{"compound": "parallel bilayer of GaSe-type AlS midway between AbbA BccB and AbbA CaaC stacking", "system": "sites lettered from the bottom, anions in capitals", "method": "optB86b-vdW", "remark": "not checked against measurements", "total energy relative to the AbbA BccB-stacked bilayer [meV per unit cell]": 12.20, "interlayer gap Δz between the interfacial atomic planes [Å]": 3.279}
{"compound": "amorphous Ga2O3 (a-Ga2O3)", "system": "O atom (bonded to 3 Ga at 1.87 to 1.92 Å) (the higher in coupling of 2 such), defect-free, quenched sample 8", "method": "LAK on r²SCAN geometries", "remark": "such values missed their lab check; a learned potential made the glass", "¹⁷O quadrupole coupling C_Q (eQV_zz/h) [MHz]": 6.05}
{"compound": "the gas-phase ligand exchange MoO2Br2 + SiCl(CH3)3 → MoO2BrCl + SiBr(CH3)3", "method": "r²SCAN-D4//ωB97X-D3(BJ)", "remark": "not checked against measurements", "Δ‡H at 298 K (singlet PES, referenced to separated reactants) [kJ/mol]": 108.0}
{"compound": "bixbyite In2O3", "space_group": "Ia-3", "system": "pair made of a substitutional Zn impurity at the In site and a substitutional Al impurity at the In site (Zn_In–Al_In), charge 0, spin 1/2, on the In site with 6 O at a mean 2.18 Å and the In site with 6 O at a mean 2.19 Å, about C1 symmetry, nucleus: In with 6 O at 2.13 to 2.35 Å, 2.35 Å from the atom with the most spin", "method": "r²SCAN on HSE06 geometries", "remark": "a lower, rearranged state exists", "indium-115 quadrupole coupling constant eQV_zz/h [MHz]": 175, "Voronoi spin population of the atom [electrons]": -0.005}
{"compound": "the aqueous cleavage of the Si-O bond of Si(OSiH3)F2-OSiH3 (a cluster model of SiO2) by OH⁻", "system": "no further explicit waters, etchant at 1 mol/L, associative path", "method": "PBE0-D3(BJ)/SMD//B3LYP-D4", "remark": "this method missed its lab check; with so few waters the separated reactants lie too high, so the etchant seems too reactive", "G_rel of the reactant complex (RC) at 25 °C, with the infinitely separated reactants set to zero [kJ/mol]": 20.3, "free energy of the Si–O bond-forming transition state TS1 relative to the isolated reactants at 25 °C [kJ/mol]": 41.5, "free energy ΔG of the reaction intermediate referenced to infinitely separated reactants (adduct, 25 °C) [kJ/mol]": -104.4, "G_rel of transition state 2 (H transfer and Si–O bond rupture, 25 °C, zero at the isolated reactants) [kJ/mol]": -36.8, "relative Gibbs energy of the post-reaction complex (25 °C, separated reactants as zero) [kJ/mol]": -77.0}
{"compound": "5-fold site on the GaF3(01-12) surface", "system": "reaction Ga(dmae)2* + F* → Ga vacancy + GaF(dmae)2(g) (dmae = 2-dimethylaminoethoxide) at a top Ga atom (originally bonded to 5 F), 2.01 nm² cell", "method": "HSE06-D3(BJ)//r²SCAN+rVV10", "remark": "not checked against measurements; a state may be metastable", "E_des of the etch product [eV]": 5.22}
{"compound": "VN", "space_group": "P-6m2", "system": "interstitial Os (Os_i) diffusion", "method": "r2SCAN", "Bader atomic charge of osmium in the transition-state configuration [e]": 0.35, "Os magnetic moment at the saddle point [Bohr magnetons]": 0, "defect relaxation volume in the saddle-point configuration [Å³]": 26.5, "closest Os-N contact in the saddle-point configuration [Å]": 1.82, "closest Os-V contact in the saddle-point configuration [Å]": 2.09}
{"compound": "amorphous Ga-Zn oxide (Ga:Zn = 1:2)", "system": "O atom (neighbours Ga at 1.83 Å (which has 4 O), Zn at 1.99 Å (4 O), Zn at 2.12 Å (4 O), Zn at 2.13 Å (5 O)), defect-free, quenched sample 2, 1 eV broadening, energy scale calibrated to ZnO's measured peak", "method": "LAK with a full core hole on r²SCAN geometries", "remark": "not checked against measurements; a learned potential made the glass", "O K-edge absorption cross section at the 1st of 3 peaks [Mb]": 0.90, "peak absorption cross section at the oxygen K edge (2nd peak out of 3) [Mb]": 1.01, "oxygen K-edge X-ray absorption cross section at peak 3 of 3 [Mb]": 0.40}
{"compound": "Zn_2/TaC(100) (clean surface)", "system": "unreacted with the surface", "method": "RPBE", "remark": "the same calculation in r2SCAN+rVV10 missed its lab check", "heaped or upright form energy, taken relative to the flat-lying form [eV]": 0.27}
{"compound": "low quartz (SiO2)", "system": "pair made of a substitutional Sn impurity at the Si site and a substitutional P impurity at the Si site (Sn_Si–P_Si), net spin 1 μB at charge 0 and 0 μB at charge -1, in a metastable form at charge -1", "method": "HSE06", "remark": "such values missed their lab check", "E(q = 0, Req of q = -1) − E(q = 0, Req of q = 0) [eV]": 1.52, "SHR in charge state 0, from the geometry of charge state -1": 57, "ħω_eff, charge state q = 0, along the 0/-1 configuration coordinate [meV]": 22, "E(q = -1, Req of q = 0) − E(q = -1, Req of q = -1) [eV]": 1.57, "SHR in charge state -1, from the geometry of charge state 0": 57, "ħω_eff, charge state q = -1, along the 0/-1 configuration coordinate [meV]": 23}
{"compound": "h-BN", "space_group": "P63/mmc", "system": "Al on B's site next to C on B's site, at the measured lattice, charge -1", "method": "r2SCAN", "Bader effective charge of an individual N atom at a distance of 3.0 Å from the defect center [e]": -1.86, "Bader effective charge of an individual B atom at a distance of 3.0 Å from the defect center [e]": 2.21, "Bader effective charge of an individual B atom at a distance of 3.1 Å from the defect center [e]": 2.22, "Bader effective charge of an individual N atom at a distance of 3.3 Å from the defect center [e]": -2.21, "Bader effective charge of an individual B atom at a distance of 3.4 Å from the defect center [e]": 2.22, "Bader effective charge of an individual N atom at a distance of 3.5 Å from the defect center [e]": -2.21}
{"compound": "a-Ga-Zn-O (cation ratio Ga:Zn = 1:1)", "system": "H atom (neighbours Zn at 1.68 Å (which has 4 O), Zn at 1.73 Å (4 O); nearest O at 2.52 and 2.59 Å) at interstitial H (charge -1; as H on metal; nearest metals Zn at 1.7 Å, Zn at 1.7 Å, Ga at 2.6 Å, Ga at 3.0 Å and Zn at 3.4 Å)", "method": "HSE06 on r²SCAN geometries", "remark": "such values missed their lab check, which had only other elements; a learned potential made the glass; the structure isn't a minimum in HSE06; usually not the lowest form at this charge; the sign means little, as η is near 1", "C_Q (e²qQ/h) of ²H [MHz]": -0.037, "quadrupolar asymmetry parameter ηQ": 0.93}
{"compound": "non-crystalline In–Ga–Zn oxide with [In]:[Ga]:[Zn] = 1:4:1", "system": "O atom (bonded to 1 In and 2 Ga; 1.86 Å from the defect) at interstitial H (charge +1; as a hydroxyl; nearest metals Ga at 2.4 Å, Ga at 2.4 Å, Ga at 2.7 Å, In at 3.1 Å and Ga at 3.1 Å)", "method": "LAK on r²SCAN geometries", "remark": "such values missed their lab check; a learned potential made the glass", "¹⁷O quadrupole coupling C_Q (eQV_zz/h) [MHz]": 4.02}
{"compound": "interstitial oxygen near the SiO2-on-Si0.75Ge0.25(110) interface, Si0.75Ge0.25 strained to Si", "system": "0.3 Å into the amorphous SiO2 from interface 1, bonded to 2 Si at charge 0", "method": "HSE06", "remark": "one site in one model; shallow levels aren't counted; the defect moves or rebonds away from this site", "defect charge q stable over the whole Si0.75Ge0.25 bandgap [e]": 0.00}
{"compound": "HfO2/SiO2 on Si0.5Ge0.5(001) strained to Si", "system": "Si atom (bonded to 1 O at 1.65 Å, 1 Cl at 2.07 Å, 1 Si at 2.31 Å and 1 Ge at 2.32 Å; bonded to the added Cl; 0.8 Å into the Si0.5Ge0.5 from the Si0.5Ge0.5/SiO2 interface at the channel's upper face) at a Si dangling bond (backed by one Ge, one O and one Si) with added Cl (charge 0; 0.2 Å into the Si0.5Ge0.5 from the Si0.5Ge0.5/SiO2 interface at the channel's upper face) in a stack", "method": "HSE06 ΔSCF", "remark": "atoms' shifts narrowly missed their lab check; one small model of the interface; the alloy is an ordered stand-in; the frozen core made Si's shifts 12% too large in test molecules", "Si 2p binding energy shift with respect to the same atom without the defect [eV]": 0.72}
{"compound": "the aqueous cleavage of the B-O bond of B(OH)2-OSi(OH)3 (a cluster model of borosilicate glass) by F⁻", "system": "6 further explicit waters, etchant at 1 mol/L, associative path", "method": "ωB97M-V/SMD//B3LYP-D4", "remark": "this method missed its lab check", "gas-phase electronic contribution to the activation free energy at 25 °C [kJ/mol]": 49.4, "implicit solvation term in ΔG‡ (25 °C) [kJ/mol]": 15.1, "ΔZPE term of the free-energy barrier ΔG‡ at 25 °C [kJ/mol]": -6.1, "thermal enthalpy component of the free energy barrier at 25 °C [kJ/mol]": 0.8, "entropy term (-TΔS) of the free energy barrier at 25 °C [kJ/mol]": -2.7}
{"compound": "HCOO(ads) on Ru(10-15) precovered with cyclopentadienyl (Cp) groups at 1.8 per nm²", "system": "1.69 nm² cell", "method": "rev-vdW-DF2", "net Bader charge of the adsorbate [e]": -0.64, "change in work function due to adsorption [eV]": -0.09, "highest-frequency harmonic mode of the adsorbate [cm^-1]": 2938}
{"compound": "HfO2(-111) (monoclinic, hydroxylated, 2.3 terminal OH nm⁻² + 2.3 bridging OH nm⁻²)", "system": "Ru atom (in C8H10O2Ru; bonded to 6 C, and to O of the surface) of the adsorbed product of the step Ru(dmbd)(CO)3 → Ru(dmbd)(CO)2* + CO (dmbd = 2,3-dimethylbutadiene), coverage 0.76 per nm²", "method": "r²SCAN ΔSCF on r²SCAN+rVV10 geometries", "remark": "its lab check passed, but had no case like this; its calibration, in a metal, may not carry over; the product may have lower forms; less sure for a transition metal in a compound", "Ru 3d5/2 binding energy (referenced to the vacuum level of the adsorbate-free surface, calibrated to one measured line) [eV]": 286.32}
{"compound": "alpha-Al2O3", "space_group": "R-3c", "system": "pair made of an O vacancy defect and a substitutional La impurity at the Al site (Vac_O–La_Al), charge +1, spin 1/2, about C1 symmetry, nucleus: La with 10 O at 2.15 to 3.00 Å, part of the defect, 2.99 Å from the atom with the most spin", "method": "r²SCAN on HSE06 geometries", "Voronoi spin population of the atom [electrons]": 0.224}
{"compound": "a-In-Zn-O (cation ratio In:Zn = 1:3)", "system": "O atom (bonded to 4 Zn; 3.00 Å from the defect) at interstitial H (charge -1; as H on metal; nearest metals Zn at 1.6 Å, Zn at 2.4 Å, Zn at 2.4 Å, Zn at 2.7 Å and Zn at 3.2 Å)", "method": "LAK on r²SCAN geometries", "remark": "such values missed their lab check; a learned potential made the glass; usually not the lowest form at this charge; includes a lasting rearrangement of the glass", "¹⁷O quadrupole coupling C_Q (eQV_zz/h) [MHz]": -1.27}
{"compound": "4H-SiC(000-1) surface with every top C atom bearing one H, once 2.0 HF/nm² have been adsorbed", "system": "removal of one surface atom as SiF(g), 0.98 nm² cell", "method": "rev-vdW-DF2//r²SCAN+rVV10", "remark": "not checked against measurements; a rebuilt layer, which a real surface needn't reach; an upper bound; on the hexagonally stacked one of this polytype's two terraces", "removal energy at the easiest site found, with any ligands taken from the surface [eV]": 8.76}
{"compound": "a-In-Zn-O (cation ratio In:Zn = 5:1)", "system": "O atom (neighbours Zn at 2.05 Å (which has 4 O), In at 2.09 Å (6 O), In at 2.09 Å (6 O), In at 2.19 Å (6 O)), defect-free, quenched sample 2, 1 eV broadening, energy scale calibrated to ZnO's measured peak", "method": "r²SCAN with a full core hole", "remark": "such values missed their lab check; a learned potential made the glass", "rising-edge energy at 0.25 Mb in the O K-edge absorption spectrum [eV]": 531.70, "normalized first moment of the O K-edge XAS spectrum over 528–548 eV [eV]": 538.81, "O K-edge NEXAFS peak position (1st of 3) [eV]": 533.0, "O K-edge XAS peak position (peak 2 of 3) [eV]": 536.6, "hν at O K-edge XAS peak 3 of 3 [eV]": 541.0}
{"compound": "shorted capacitor of tetragonal (P42/nmc) HfO2 (100) between RuAl(110) electrodes", "system": "8 cation planes thick, clamped to the polar phase's lattice, pseudocubic indices, fourfold axis in the plane along the polar phase's long axis, CsCl-type RuAl strained to fit the film, abrupt single-domain model", "method": "spin-polarized r²SCAN+rVV10 on geometries relaxed without spin", "remark": "not checked against measurements; the film's middle turned polar", "energy relative to the same capacitor with the film in the polar phase [meV per formula unit]": 23}
{"compound": "structurally rearranged amorphous Si3N4 surface bearing NH2 and NH groups", "system": "one impact of a neutral 25 eV H atom, incident along the normal, aimed at a point 0.1 Å from the highest Si atom, on a line that passes 0.60 Å from H 0.7 Å above the top and 0.66 Å from N at the top, slab at 0 K", "method": "r²SCAN molecular dynamics", "remark": "one trajectory, not a mean; a learned potential made the glass", "max. H depth relative to the highest host atom (positive below, negative above) [Å]": 2.14, "smallest projectile–H internuclear distance during the collision [Å]": 0.67, "smallest projectile–N internuclear distance during the collision [Å]": 0.81, "smallest projectile–Si internuclear distance during the collision [Å]": 0.77, "maximum recoil energy of any Si target atom [eV]": 1.62, "maximum recoil energy of any N target atom [eV]": 0.93}
{"compound": "reactant complex of the gas-phase protolysis AlH(CH3)2 + (CH3)3CNH2 → AlH((CH3)3CNH)(CH3) + CH4", "system": "singlet", "method": "r²SCAN-D4//ωB97X-D3(BJ)", "remark": "not checked against measurements", "H(298 K) − ΣH(free reactants, 298 K) [kJ/mol]": -119.0}
{"compound": "V2N", "space_group": "P-31m", "system": "interstitial Sb (Sb_i) diffusion", "method": "r2SCAN", "Bader atomic charge of antimony in the transition-state configuration [e]": -0.40, "Sb magnetic moment at the saddle point [Bohr magnetons]": 0, "defect relaxation volume in the saddle-point configuration [Å³]": 21.7, "closest Sb-V contact in the saddle-point configuration [Å]": 2.30, "closest Sb-N contact in the saddle-point configuration [Å]": 2.63}
{"compound": "amorphous LaAlO3", "system": "one Ne atom, at one cell's lowest site, centred 2.4 Å from the nearest atom of the undisturbed glass, closest contact Ne to O 2.60 Å", "method": "r²SCAN+rVV10", "remark": "not checked against measurements; a learned potential made the glass", "incorporation energy relative to the isolated gas species (negative if bound) [eV]": 0.16, "change in zero-point energy on dissolution [eV]": 0.03}
{"compound": "F-43m phase of SiGe with S-for-Ge substitution at 6.25% of the Ge positions (doping level 1.5×10²¹ cm⁻³)", "system": "ordered alloy, periodic array of neutral dopants, at the undoped r2SCAN lattice, no spin-orbit coupling", "method": "TASK on r²SCAN geometries", "remark": "not checked against measurements; its carriers are neither clearly free nor bound", "theoretical centre of gravity of the impurity band in the band gap above the top of the valence band [eV]": 1.13, "theoretical low-energy edge of the impurity band in the forbidden gap, measured from the VB top [eV]": 0.62, "theoretical top of the impurity band in the band gap, measured from the valence band maximum [eV]": 1.32, "filling factor of the impurity band within the energy gap [%]": 98, "weight of the in-gap impurity states on the S site [%]": 16, "weight of the in-gap impurity band on the neighbors of S [%]": 37}
{"compound": "La/Ta co-substituted HfO2 (monoclinic, P21/c) with cation fractions of 6.25% and 6.25%, respectively", "system": "clamped to the polar phase's (001) plane at 0% biaxial strain, in its own lowest orientation, one quasi-random Hf28La2Ta2O64 cell", "method": "HSE06 on r²SCAN+rVV10 geometries", "remark": "not checked against measurements", "energy relative to the polar orthorhombic Pca2_1 film [meV per formula unit]": -38.4}
{"compound": "InGaZnO4 (amorphous, quench rate = 3 K/ps)", "system": "O atom (bonded to 2 In and 1 Zn at 1.87 to 2.10 Å), defect-free, quenched sample 6", "method": "r²SCAN with semicore states", "remark": "such values missed their lab check; a learned potential made the glass", "¹⁷O quadrupole coupling C_Q (eQV_zz/h) [MHz]": 3.55}
{"compound": "2D In2Te3 monolayer of the α-In2Se3 structure type", "system": "relaxed from a polar start, fourfold metal below and sixfold above", "method": "LDA", "remark": "not checked against measurements; another form is lower than the polar one", "valence band edge referenced to the upper vacuum level [eV]": -5.622, "conduction-band minimum (CBM) measured from the upper-surface vacuum level [eV]": -4.964}
{"compound": "MoF6* + SiI3* → MoF5* + SiFI3* on the Mo/Si-terminated tetragonal MoSi2(110) surface", "method": "harmonic transition-state theory on optB88-vdW//rev-vdW-DF2", "remark": "the same calculation in rev-vdW-DF2 missed its lab check on barriers; the path may rise further; only an estimate, as no saddle converged", "log10 k_fwd (s⁻¹ per site, unit coverages) at 200 °C": 8.5, "log10 k_fwd (s⁻¹ per site, unit coverages) at 300 °C": 9.3, "log10 k_fwd (s⁻¹ per site, unit coverages) at 400 °C": 9.9, "log10 of the reverse rate constant in s⁻¹ at 300 °C, per site at unit coverages": -6.6}